Computed values

body-centered cubic vanadium metal(211) surface by r2SCAN -> specific surface energy 2.97 J m⁻² [experiment: V (bcc, Im-3m): mean surface energy = 2.5 J/m²]
Ag<sub>4</sub>TeSe<sub>5</sub> in I4/m, tetragonal by r2SCAN+rVV10 -> volume per atom 21.5 Å³/atom
Co4Ga3Ge in R3 by r2SCAN -> largest site-resolved magnetic moment 0.98 μ_B, saturation magnetization 0.38 T, unsigned degree of spin polarisation at E<sub>F</sub> 72 %, magnetic energy difference ΔE = E<sub>other</sub> − E<sub>FM</sub> (lowest-energy other order) 14 meV per magnetic atom
Re<sub>2</sub>N(0001) surface in P6<sub>3</sub>/mmc, hexagonal by PBEsol -> specific surface energy 1.37 J m⁻²